Simulation summary

Task: estimate the PBEsol result for the (110) surface of TaNbMoMn in P4mm (11.0 Å film).
Answer: E_surf 2.89 J/m^2

Q: What does PBEsol give for the (110) surface of WRuGe2 in Fm-3m (6.5 Å film)?
A: The work function is 4.66 eV.

Q: What does PBEsol give for substitutional Pb on the Mg site (Pb_{Mg}) in Mg2Au9Ag in P4/mmm (1-in-4 replacement)?
A: The substitutional energy is 2.32 eV.

Q: What does PBEsol give for Ti substituting for Ta in TaRuNiCu in Pmmm (1 in 8)?
A: The substitutional energy is -0.65 eV.